{"formula": "Pt3Se4Te2", "case": "sheet", "xc": "DFT-LDA", "remark": "doubtful", "work function Φ [eV]": 5.08}
{"formula": "Pb3GeSSe7", "case": "sheet", "xc": "PW91", "work function Φ [eV]": 5.96}
{"formula": "TaSe2", "case": "freestanding sheet, at the lattice parameters of TaS2", "xc": "r2SCAN meta-GGA", "work function Φ [eV]": 5.42}
{"formula": "Nb3Br8", "case": "sheet", "xc": "DFT-LDA", "work function Φ [eV]": 4.53}
{"formula": "WMo3O12", "case": "sheet", "xc": "revPBE", "remark": "doubtful", "work function Φ [eV]": 7.83}
{"formula": "TiSeTe", "case": "freestanding sheet, at the lattice parameters of HfSeTe", "xc": "DFT-LDA", "remark": "doubtful", "work function Φ [eV]": 5.19}
{"formula": "GaIn2Se4", "case": "freestanding sheet, ε_biax = +3% in plane", "xc": "DFT (PBEsol)", "remark": "doubtful", "work function Φ [eV]": 4.20}
{"formula": "TiPS4", "case": "freestanding sheet", "xc": "DFT-LDA", "work function Φ [eV]": 5.06}